DFT results

Task: estimate the Stillinger-Weber (force field) result for zinc-blende HgS (biaxial ε∥ = +1%, (001) plane).
Answer: energy relative to the unstrained cell 1.240 meV/atom and mean in-plane stress, positive in tension 0.786 GPa

Q: What does PET-OMat-S (machine-learned potential) give for SnSiGe2 (P3m1) (+2% biaxial strain in the (0001) plane)?
A: The energy relative to the unstrained cell is 8.252 meV/atom and the mean in-plane stress, positive in tension is 2.436 GPa.

Q: What does r2SCAN+D3(BJ) give for ZrS3 (P21/m) ((001) biaxial strain, ε∥ = -3.6%, ε⊥ = 0)?
A: The energy relative to the unstrained cell is 29.93 meV/atom and the mean in-plane stress, positive in tension is -6.823 GPa.

Task: estimate the PBEsol result for GaBAs2 (R3m) (+0.5% biaxial strain in the (10-10) plane).
Answer: energy relative to the unstrained cell 0.497 meV/atom and mean in-plane stress, positive in tension 1.071 GPa

Q: What does MS-B86bl give for wurtzite CdSe (P63mc) (+0.75% uniaxial strain along [11-20])?
A: The energy relative to the unstrained cell is 0.154 meV/atom and the uniaxial stress, positive in tension is 0.331 GPa.

Task: estimate the PET-OMat-S (machine-learned potential) result for TiIr7 (Fm-3m) ((001) biaxial strain, ε∥ = +2%, ε⊥ = 0).
Answer: energy relative to the unstrained cell 24.38 meV/atom and mean in-plane stress, positive in tension 12.84 GPa

Task: estimate the r2SCAN result for NaAg4Cl5 (I4/mmm) (+1.5% uniaxial strain along [001]).
Answer: energy relative to the unstrained cell 0.633 meV/atom and uniaxial stress, positive in tension 0.621 GPa

Q: What does r2SCAN+D3(BJ) give for InAlGa2TeSe3 (Cm) (biaxial ε∥ = -0.8%, (100) plane)?
A: The energy relative to the unstrained cell is 1.099 meV/atom and the mean in-plane stress, positive in tension is -0.810 GPa.